monoclinic K$_3$Fe$_2$(PO$_4$)$_3$ [C2/c, no. 15] by r²SCAN+U → volume 14 Å³ per atom
RbCdTl2P3 [P42/mmc] by DFT (r2SCAN) → volume 29 Å³ per atom
tetragonal Na$_3$Li$_4$Ca$_4$Bi$_5$ [I$\bar{4}$, no. 82] by DFT (r2SCAN) → formation energy per atom -0.8 eV atom⁻¹
tetragonal MnFe$_3$As$_2$ [P4mm, no. 99] by DFT (r2SCAN) → crystal density 7.23 g/cm^3, cohesion energy 3.98 eV atom⁻¹, density of states at the Fermi energy 0.479 per eV per atom
tetragonal SrMn$_2$As$_2$ [I4/mmm, no. 139] by DFT (r2SCAN) → calculated band gap 0.5 eV
rhombohedral CsBiHf$_2$O$_6$ [R3m, no. 160] by r²SCAN+rVV10 → crystal density 8.77 g/cm^3, energy relative to the most stable decomposition products 76 meV per atom, cohesion energy 6.22 eV atom⁻¹
orthorhombic Hf$_2$Mn$_4$Si$_3$ [Amm2, no. 38] by DFT (r2SCAN) (remark: the magnetic order is undecided) → net spin moment 1.2 μB per atom
tetragonal SrEuSi$_4$ [I$\bar{4}$m2, no. 119] by DFT (r2SCAN) → largest atomic magnetic moment 6.75 μ_B, volume magnetization μ$_{0M}$ 0.00 T, modulus of the electron spin polarization P(E$_F$) 0.0 %, energy of the lowest non-ferromagnetic order relative to the ferromagnetic state -10 meV per magnetic atom